[r2SCAN+rVV10] triclinic C3H15Mo3N3S4 (P-1, no. 2): nearest neighbours (N–H) = 1.02 Å, nearest neighbours (H–C) = 1.09 Å, nearest neighbours (N–Mo) = 2.29 Å, nearest neighbours (Mo–S) = 2.43 Å
[r2SCAN meta-GGA] orthorhombic Ca2 In1 (Pnma, no. 62): nearest neighbours (Ca–In) = 3.22 Å
[r2SCAN meta-GGA] tetragonal Cu1 Ni2 Zr2 (P4/mbm, no. 127): nearest neighbours (Ni–Ni) = 2.45 Å, nearest neighbours (Zr–Ni) = 2.54 Å, nearest neighbours (Ni–Cu) = 2.71 Å
[r2SCAN meta-GGA] tetragonal Ge1 Pa1 S4 (I4_1/amd, no. 141): nearest neighbours (Ge–S) = 2.28 Å, nearest neighbours (Pa–S) = 2.75 Å
[r2SCAN+U+rVV10] MnPoI6 (P-31m): nearest neighbours (Mn–I) = 2.94 Å, nearest neighbours (Po–I) = 3.01 Å
[r2SCAN+U] ZnFeGeO4 (P4122): nearest neighbours (Ge–O) = 1.88 Å, nearest neighbours (Fe–O) = 1.98 Å, nearest neighbours (Zn–O) = 2.07 Å
[r2SCAN meta-GGA] cubic Cu3 Ga8 Mo2 (I-43d, no. 220): nearest neighbours (Cu–Ga) = 2.55 Å, nearest neighbours (Mo–Ga) = 2.56 Å
[r2SCAN+rVV10] monoclinic Cl6 In1 Rb2 Tl3 (C2/m, no. 12): nearest neighbours (In–Cl) = 3.16 Å, nearest neighbours (Tl–Cl) = 3.17 Å, nearest neighbours (Rb–Cl) = 3.22 Å
[r2SCAN meta-GGA] rhombohedral In3 Na3 S8 Sn1 (R-3m, no. 166): nearest neighbours (Sn–S) = 2.58 Å, nearest neighbours (In–S) = 2.63 Å, nearest neighbours (Na–S) = 2.89 Å
[r2SCAN meta-GGA] orthorhombic Ce1 H1 Pt1 (Cmcm, no. 63): nearest neighbours (Ce–H) = 2.36 Å, nearest neighbours (Pt–Pt) = 2.73 Å
[r2SCAN+rVV10] trigonal Br6 Cd1 Mg1 Pb1 (P-31c, no. 163): nearest neighbours (Mg–Br) = 2.67 Å, nearest neighbours (Cd–Br) = 2.76 Å, nearest neighbours (Pb–Br) = 3.03 Å
[r2SCAN+rVV10] orthorhombic Cd2 Mg1 Mn1 Te4 (Pmm2, no. 25): nearest neighbours (Mn–Te) = 2.72 Å, nearest neighbours (Mg–Te) = 2.78 Å, nearest neighbours (Cd–Te) = 2.82 Å
[r2SCAN meta-GGA] MnPd15Sb4 (P4/mmm): nearest neighbours (Pd–Sb) = 2.74 Å, nearest neighbours (Mn–Pd) = 2.77 Å, nearest neighbours (Pd–Pd) = 2.77 Å
[r2SCAN meta-GGA] monoclinic Ga9 Pd3 Sr1 (C2/m, no. 12): nearest neighbours (Pd–Ga) = 2.63 Å, nearest neighbours (Ga–Ga) = 2.64 Å, nearest neighbours (Sr–Ga) = 3.19 Å
[r2SCAN meta-GGA] orthorhombic B10 Ni1 Y2 (Pbam, no. 55): nearest neighbours (B–B) = 1.65 Å, nearest neighbours (Ni–B) = 2.06 Å, nearest neighbours (Y–B) = 2.82 Å
[r2SCAN meta-GGA] Sr5In4 (C2/m): nearest neighbours (In–In) = 2.90 Å, nearest neighbours (Sr–In) = 3.48 Å